Q: What does hybrid DFT (HSE06) give for the (010) AlSc2Y3N6 surface in C2/m, monoclinic (14.7-Å-thick slab)?
A: The ionization potential is 3.2 eV.

Task: estimate the DFT-PBEsol result for ordered CdSe0.25S0.75 in P-43m, cubic.
Answer: highest zone-centre vibration of the computed cell 277.3 cm⁻¹ and energy of mixing from CdS and CdSe in the F-43m structure 4.499 meV/atom